| Crystal | Symmetry | Case | Theory | Remark | Result |
|---|---|---|---|---|---|
| GaGe₂Bi(110) surface | I4̄2d | 6.4 Å slab | HSEsol | - | theoretical energy gap 0.0 eV |
| Ga₆P₃As₂Sb | Pmm2 | neutral P vacancy (V_P) (site 3 of 3), 24-atom host supercell, chemical potentials taken from the elemental phases | DFT-HSE06 | doubtful: it includes the strain energy of another functional's geometry | energy of formation 3.0 eV |
| HgZn₂S₂Se(112̄0) surface | P3m1 | 6.0 Å slab | DFT-r2SCAN | - | IP 6.0 eV |
| SiS₂ | P2₁/c | - | PET-MAD-S 1.6+D3(BJ) (machine-learned potential) | - | GH 11.31 GPa; polycrystalline Young's modulus (Hill) 28.27 GPa; νH 0.250 |
| VRu₂Ga | P4₂/mmc | - | LDA (VWN) | - | average DOS within approximately ±0.4 eV of the Fermi level 0.498 states/eV per atom |
| PbO | P6₃mc | atomically thin sheet, 1-layer slab | TASK | - | harmonic mean of the directional hole effective masses 1.871 m₀ |
| orthorhombic perovskite CaVO₃(100) surface | - | 8.0 Å slab | DFT-HSE06 | - | largest local spin magnetic moment μ_spin 0.972 Bohr magnetons |
| BeHgS2 | P-4m2 | Ag substituting for Hg, 1 in 8 | PET-OMat-S (machine-learned potential) | - | substitutional energy 0.2 eV |
| wolframite-type ScTaO₄ | - | H-for-O substitution (H_O) (next to 2 Sc and 1 Ta), 1/16 substitution | DFT-HSE06 | - | a-axis length 4.789 Å; b-axis lattice constant 5.666 Å; c-axis length 5.139 Å; average nearest-neighbor distance at the 3-coordinate dopant site 2.122 Å; change in average atomic volume -0.036 % |
| La₅InTe₄ | I4/m | neutral native In interstitial (Inᵢ), 30-atom supercell | DFT-r2SCAN | - | average DOS within approximately ±0.4 eV of the Fermi level 0.523 states/eV per atom |
| Lu₄C₃ | I4̄3d | - | r2SCAN-L | - | harmonic mean of the directional hole effective masses 0.200 m₀ |
| scheelite-type ScVO₄(001) surface | - | 5.3 Å slab | DFT-PBEsol | - | electron affinity χ 4.9 eV |
| Sr2SnO4 | Cmce | Re substituting for Sn, 1 in 4 | r2SCAN+rVV10 | - | substitutional energy 1.3 eV |
| chalcopyrite MgSiAs₂ | - | Cu-for-Mg substitution (Cu_Mg), 1/16 substitution | DFT-r2SCAN | - | substitutional energy 2.0 eV |
| TiCoAl | I4mm | neutral Al vacancy (V_Al), 27-atom supercell | DFT-r2SCAN | - | average DOS within approximately ±0.4 eV of the Fermi level 0.878 states/eV per atom |
| LaC₈ | P6/mmm | - | HSEsol | - | theoretical energy gap 0.0 eV |
| CoNi₂Cu₂Al₅ | P4mm | - | DFT-r2SCAN | doubtful | spin polarisation of the electronic states near the Fermi level -3.45 % |
| ThIr₂Ge₂ | P4/nmm | - | HSE12s+SOC | doubtful | average DOS within approximately ±0.2 eV of the Fermi level 0.390 states/eV per atom |
| Nb2NiAs | P21/m | - | BEEF-vdW | - | average DOS within approximately ±0.2 eV of the Fermi level 0.644 states/eV per atom |
| Fe3Ni2 | Pmna | - | DFT-PBEsol | - | a-axis length 4.007 Å; b-axis lattice constant 2.429 Å; c-axis length 11.28 Å; density 8.619 g/cm^3; nearest-neighbor distance averaged over all atoms 2.354 Å; shortest nearest-neighbor distance 2.303 Å |
| Ti4CrCN4 | R3m | neutral C interstitial, 40-atom cell, from the pure elements | DFT-PBEsol | - | energy of formation 5.5 eV |
| Cd₅S₃SeTe(100) surface | Imm2 | 4.3 Å slab | DFT-PBEsol | - | IP 5.3 eV |
| La6RuSn2 | P-62m | - | DFT-PBEsol | - | enthalpy of formation -0.5 eV per atom |
| Cs₂Ga₃(101) surface | I4/mmm | 5.8 Å slab | BLYP | doubtful: it includes the strain energy of another functional's geometry | E_surf 0.0 J m-2 |
| CoRh₁₅Al₁₆ | Fm3̄m | - | DFT-r2SCAN | - | a-axis length 11.88 Å |
| PtNb₂S₄Se₂ | C2/m | atomically thin sheet, 2L | rVV10 | - | energy of cleavage 0.5 J m-2 |
| Li₂SrSe₂(112̄0) surface | P3̄m1 | 12.9 Å slab | DFT-r2SCAN | - | electron affinity χ 1.7 eV |
| CaLaCo₄P₄(101) surface | P4/mmm | 3.5 Å slab | PBEsol+DMFT | - | long-time d-shell moment in the paramagnet (maximum over sites) 0.739 Bohr magnetons; maximum equal-time d-shell moment 1.518 Bohr magnetons; effective mass enhancement 1.874 |
| In2CrMnO6 | P1 | neutral O vacancy (site 2 of 6), 30-atom cell | HISS | - | theoretical maximum gap around the Fermi energy 1.302 eV; theoretical energy of the lowest unoccupied state relative to the highest occupied state 1.302 eV; net spin magnetic moment per cell 21 Bohr magnetons; largest local spin magnetic moment μ_spin 4.198 Bohr magnetons |
| ZnInAlO₄ | Cmcm | neutral O vacancy (V_O) (next to 1 Al, 1 In and 1 Zn), 28-atom supercell | BLYP | - | theoretical maximum gap around the Fermi energy 1.782 eV; theoretical energy of the lowest unoccupied state relative to the highest occupied state 1.782 eV |
| HfPtNi₄ | F4̄3m | Au-for-Pt substitution (Au_Pt), 1/4 substitution | AM05 | doubtful: it includes the strain energy of another functional's geometry | substitutional energy 0.4 eV |
| La5Ru2Au | Fmmm | - | r2SCAN+rVV10 | - | average DOS within approximately ±0.4 eV of the Fermi level 0.877 states/eV per atom |